{"formula": "Rh2Cs2Se3S", "sg": "Cm", "xc": "MACE-MPA-0 (machine-learned potential)", "G_Hill [GPa]": 24.76, "isotropic Young's modulus in the Voigt–Reuss–Hill (VRH) scheme [GPa]": 63.82, "highest Gamma-point phonon wavenumber of the calculated cell [cm-1]": 262.8, "mixing energy relative to CsRhSe2 and CsRhS2 in the R-3m structure [meV per atom]": 7.332, "ν_VRH": 0.289, "polycrystalline P-wave velocity [km/s]": 3.709}